{"compound": "Sb2Te3", "system": "recoiling Te atom, tetradymite structure, bonded to 3 Sb, 140-atom cell at 0 K, at r2SCAN+rVV10's lattice, kicked along [-1 0.34 0.66 -0.45], 100° from pointing at a bonded neighbour, on a line that passes 1.7 Å from the Te atom 3.5 Å ahead, one trajectory after a recoil of 17.2 eV", "method": "r²SCAN molecular dynamics", "potential energy over the perfect crystal's (at 7.4 fs) [eV]": 0.27, "potential energy over the perfect crystal's (at 11.86 fs) [eV]": 0.61, "potential energy over the perfect crystal's (at 16.37 fs) [eV]": 1.03, "potential energy over the perfect crystal's (at 23.24 fs) [eV]": 1.76, "potential energy over the perfect crystal's (at 35.16 fs) [eV]": 3.70, "potential energy over the perfect crystal's (at 51.6 fs) [eV]": 7.72}